| compound | system | functional | remark | average La–ligand bond length [Å] | effective coordination number (ECoN) of La | average Al–ligand bond length [Å] | effective coordination number (ECoN) of Al |
|---|---|---|---|---|---|---|---|
| perovskite LaAlO3 | stress-free, space group Imma | r²SCAN+rVV10 | not checked against measurements | 2.650 | 11.4 | 1.896 | 6 |